Calculated properties

compound; case; functional; remark; net Ru deposition per ALD cycle at 100 °C [atoms/nm²]; net Ru deposition per ALD cycle at 200 °C [atoms/nm²]
thermal ALD of Ru on Ru(0001) using RuCl4 and CH3CH(CH3)OH; doses: 10 Pa for 2 s then 100 Pa for 10 s, with 5 s purges; a mean-field microkinetic model on r²SCAN+rVV10//rev-vdW-DF2 (worse than guessing on published processes); "this model missed its lab check; the precursor may be bound too weakly, as this method favours another spin; no growth of Ru; that may be false, as this functional puts deposition too far uphill"; 0.00; 0.00